Computed values

Calculations on a surface Ta atom (bonded to 5 N, and to O of the adsorbate; 0.5 Å below the adsorbate-free surface's top heavy atom) beside reacted acetic acid (split into C2H3O (on Ta) and OH (on Ta)) on distorted, bare (100) slab of cubic TaN (coverage 0.65 per nm²) with r2SCAN ΔSCF on r2SCAN+rVV10 geometries (remark: its lab check passed, but had no case like this; the thin slab distorts; the surface is metastable, as it has a lower form; the slab is probably too thin, so it may be 0.4 eV off; other products may be lower) yield a ΔBE(Ta 4f7/2) vs. the substrate peak of 0.42 eV, an initial-state contribution to the Ta 4f7/2 core-level shift relative to the substrate peak of 0.31 eV and a final-state (screening) contribution to the Ta 4f7/2 binding energy shift from the substrate line of 0.11 eV.